Simulation summary

## trigonal La3AgAl3Ge2 (space group P31m), neutral missing germanium atom (V_Ge), 27-atom cell
r2SCAN meta-GGA results
density of states N(E) averaged over approximately E_F ± 0.4 eV: 0.478 states/eV per atom

## trigonal Ni2AuIn2 (space group P3m1), copper on the nickel site (Cu_Ni) (next to 6 Au, 2 In and 3 Ni), 1 in 12
r²SCAN+SOC results
density of states N(E) averaged over approximately E_F ± 0.4 eV: 0.506 states/eV per atom

## monoclinic Pb6S2Se3Te (space group C2/m)
HSE06 hybrid DFT results
remark: doubtful: it includes the strain energy of another functional's geometry
E_form: -0.5 eV/atom

## monoclinic CsNbP2O8 (space group C2/m), neutral hydrogen interstitial (H_i), 36-atom cell
DFT (PBEsol) results
remark: doubtful
cell spin magnetic moment: 1 μ_B

## TaW2ReSe8 (space group Pmm2)
DFT-LDA results
remark: doubtful: it includes the strain energy of another functional's geometry
E_form: -0.6 eV/atom

## KIrS2 (space group R3m), (11-20) surface, 12.9 Å film
r2SCAN meta-GGA results
theoretical E_g^dir: 0.598 eV

## monoclinic Cs2SrZn2S4 (space group C2/m)
DFT (PBEsol) results
lattice parameter along the a axis: 15.73 Å
lattice parameter b: 4.066 Å
unit-cell edge length c: 8.091 Å
density: 4.183 g/cm3
average distance from each atom to its closest neighbor: 2.629 Å
conventional unit-cell parameter β: 110.0 °

## Mg4AlSn (space group P4/mmm)
HSE06 hybrid DFT results
remark: doubtful: it includes the strain energy of another functional's geometry
E_form: 0.0 eV/atom

## tetragonal LaSnSe (space group P4/nmm)
r²SCAN+SOC results
density of states N(E) averaged over approximately E_F ± 0.4 eV: 0.433 states/eV per atom

## orthorhombic Ra2AuO3 (space group Immm)
HSE06 hybrid DFT results
theoretical bandgap energy: 0.0 eV

## rhombohedral HfZr3O (space group R-3m), selenium on the oxygen site (Se_O), 1 in 7
r2SCAN meta-GGA results
lattice parameter along the a axis: 6.504 Å
unit-cell edge length c: 7.969 Å
mean distance between the dopant and its 6 nearest neighbours: 2.545 Å
volume change per atom: 4.282 %

## monoclinic SrAsH (space group P21/m)
PET-OMat-S (machine-learned potential) results
bulk elastic modulus: 33 GPa

## LuVO4 (space group C2/c), Pt substituting for Lu, 1 in 4
r2SCAN meta-GGA results
substitutional energy: 11.5 eV

## monoclinic InGaAl3N5 (space group Cm), germanium on the aluminum site (Ge_Al) (site 2 of 3), 1 in 9
DFT (PBEsol) results
substitutional energy: 3.6 eV

## trigonal V3CoNi2Si3 (space group P3m1)
PBEsol+DMFT results
largest screened d-shell local moment in the paramagnetic phase: 1.010 μ_B
largest instantaneous d-electron local moment: 2.169 μ_B

## tetragonal Co2CuAl3 (space group P4/mmm), (110) facet, 4.0 Å film
HSE06 hybrid DFT results
remark: doubtful
spin polarisation near the Fermi level: -10.56 %

## βII-lithium manganese orthosilicate
DFT (PBEsol) results
largest atomic spin magnetic moment: 4.083 μ_B

## orthorhombic Sr3SeTe2 (space group Immm), (001) facet, 6.9 Å film
mBEEF results
remark: doubtful: it includes the strain energy of another functional's geometry
surface formation energy: 0.6 J/m²

## B11 TiAg (space group P4/nmm), yttrium on the titanium site (Y_Ti), 1 in 16
DFT-LDA results
density of states N(E) averaged over approximately E_F ± 0.4 eV: 0.612 states/eV per atom

## monoclinic Sb3O4Cl (space group P2/c)
r2SCAN meta-GGA results
lattice parameter along the a axis: 9.811 Å
lattice parameter b: 5.319 Å
unit-cell edge length c: 5.643 Å

## hexagonal La3MnInS7 (space group P63)
DFT-LDA results
remark: not the ground state
total magnetic moment per atom: 0.4 Bohr magnetons per atom

## NbCoAl5 (space group P4/mmm)
HSE06 hybrid DFT results
density of states N(E) averaged over approximately E_F ± 0.4 eV: 0.351 states/eV per atom

## monoclinic SrCuBiSe3 (space group P21/m)
r²SCAN+SOC results
electron band mass: 0.34 m_0

## Ti16Nb4C15N (space group Cm)
r2SCAN meta-GGA results
lattice parameter along the a axis: 13.85 Å
lattice parameter b: 8.587 Å
unit-cell edge length c: 9.787 Å

## tetragonal Mg2AgAlTe4 (space group I-42m), titanium on the aluminum site (Ti_Al), 1 in 5
SCAN+rVV10 results
remark: doubtful
theoretical width of the largest electronic gap close to E_F: 0.785 eV

## monoclinic Pd2AuCu2 (space group C2/m), (001) facet, 12.9 Å film
HSE06 hybrid DFT results
WF: 4.5 eV

## BaLaNO (space group Pmc21), neutral O vacancy, 32-atom cell
r2SCAN meta-GGA results
remark: doubtful: it relaxed to a cell whose proportions differ from the given one's by over 8%
theoretical width of the largest electronic gap close to E_F: 0.745 eV
theoretical gap between the highest occupied and lowest unoccupied levels: 0.484 eV

## L12 Ni3Fe, (311) facet, 4.2 Å film
DFT (PBEsol) results
WF: 4.8 eV

## Co4PdNi (space group P3m1)
EAM (force field) results
G_VRH: 57.94 GPa
isotropic Young's modulus in the Voigt–Reuss–Hill (VRH) scheme: 156.5 GPa
single-crystal elastic constant C11: 254.6 GPa
single-crystal elastic constant C12: 152.2 GPa
single-crystal elastic constant C13: 115.3 GPa
single-crystal elastic constant C33: 292.4 GPa

## GdTaO4 (space group P2/c), Ir substituting for Ta, 1 in 4
HSE06 hybrid DFT results
theoretical width of the largest electronic gap close to E_F: 1.605 eV
theoretical gap between the highest occupied and lowest unoccupied levels: 1.530 eV
cell spin magnetic moment: 30 μ_B
largest atomic spin magnetic moment: 6.944 μ_B

## TiTe (space group Pnma), (100) surface, 10.1 Å film
r²SCAN+rVV10 results
remark: doubtful: it includes the strain energy of another functional's geometry
surface formation energy: 1.6 J/m²

## orthorhombic Cs2TlAs (space group Amm2)
HSE06 hybrid DFT results
lattice parameter along the a axis: 4.465 Å
lattice parameter b: 5.744 Å
unit-cell edge length c: 14.02 Å
density: 5.035 g/cm3
average distance from each atom to its closest neighbor: 3.317 Å
closest atom–atom distance: 2.797 Å